thermal ALD of CoSi2 on Si-terminated CoSi2(111) using Co(CH2CHCH2)(CO)3 and then SiH3N(CH3)2, doses: 10 Pa for 2 s then 100 Pa for 10 s, with 5 s purges
functional: a mean-field microkinetic model on r2SCAN+rVV10//rev-vdW-DF2 (worse than guessing on published processes)
remark: this model missed its lab check; growth from the precursor alone may be false; the model has no sink for the precursor's carbon, so any that stays limits growth; unlimited, CVD-like growth from an endless supply of gas, with solid C favoured
net Co atom uptake per ALD cycle at 400 °C: 6.8 atoms/nm²
net Si atom uptake per ALD cycle at 400 °C: 14 atoms/nm²